DFT results

LDA run on Cu2TeBr6 [R-3], neutral Br vacancy, 36-atom cell finished: total spin magnetic moment of the cell = 1 μB, largest atomic spin magnetic moment = 0.501 μB
HSE06+D3 run on WMoSe2Te2 [Cm, no. 8] finished: calculated band gap = 1.4 eV
r2SCAN run on Zr2N2O [C2/m, no. 12] finished: shortest interatomic distance = 2.071 angstrom
DD-r²SCANH run on MgGa2Se2Te2 [C2, no. 5] finished: calculated band gap = 2.6 eV
r²SCAN+rVV10 run on Mn3PtS8 [R-3m], sheet, 2 layers finished: electron affinity = 5.6 eV
r2SCAN run on TiPd8 [I4/mmm, no. 139], (001) facet, 7.7-Å-thick slab finished: workfunction = 4.8 eV
TM run on strontium tellurate [I41/a, no. 88], V_Sr[0] defect, simulation box of 24 atoms finished: total spin magnetic moment of the cell = 2 μB, largest atomic spin magnetic moment = 0.410 μB
MACE-MPA-0 (machine-learned potential) run on BaPb3V2O8 [Amm2, no. 38] (remark: doubtful: the cell and its end members may not have kept one structure) finished: mixing enthalpy with respect to I4/mmm Ba2VO4 and I4/mmm Pb2VO4 = -2.434 meV/atom